First-principles data

Ir$_2$SbAsSe$_2$ (P2$_1$, no. 4) by PBEsol → formation energy from the elements -0.48 eV/atom
ordered Cd$_{0.4}$Hg$_{0.4}$Zn$_{0.2}$Te (Cm, no. 8) by HSE06 → electron band mass 0.06 m₀
Ba$_3$Al$_2$MoO$_9$ (P$\bar{3}$m1, no. 164) by WC → calculated min. direct gap 2.043 eV
Zr5AlC2 (P-6m2) by PET-OMAD-S (machine-learned potential) → formation energy from the elements -0.60 eV/atom
HfZrCS (P6$_3$mc, no. 186) by r2SCAN → volume 15.2 Å^3/atom
SrNiSi$_2$ (R$\bar{3}$m, no. 166) by MACE-MPA-0 (machine-learned potential) → bulk modulus 83 GPa
CaCo2Si2 (I4/mmm) by MACE-MPA-0 (machine-learned potential) → lowest optical phonon frequency at Γ (imaginary shown as negative) 171.2 1/cm
OsPdBi (F$\bar{4}$3m, no. 216) by HSE06 (remark: without LO-TO splitting) → highest Γ-point phonon frequency 181 1/cm
ordered InAl$_{0.5}$Ga$_{0.5}$S$_3$ (P1, no. 1) by DD-PBE0 → calculated min. direct gap 2.963 eV
Ba$_2$Cl$_5$ (Ibam, no. 72) by PET-MAD-S 1.6 (machine-learned potential) (remark: without LO-TO splitting) → highest Γ-point phonon frequency 236 1/cm
AlTe (Fm$\bar{3}$m, no. 225) by r²SCAN+D3(BJ) → formation energy from the elements -0.21 eV/atom
ZrNb$_2$MoS$_8$ (P3m1, no. 156) by vdW-DF-cx → magnetic moment per atom 0.00 μB/atom